First-principles data

crystal & symmetry & method & average DOS within approximately ±0.2 eV of the Fermi level [states/eV per atom] & VRH shear modulus G [GPa] & E_Hill [GPa] & c11 [GPa] & c12 [GPa] & c44 [GPa] \\
\hline
cubic perovskite BaNbO3 & Pm-3m & DFT-PBEsol & 0.243 & 99.95 & 254.5 & 361.7 & 99.47 & 83.26 \\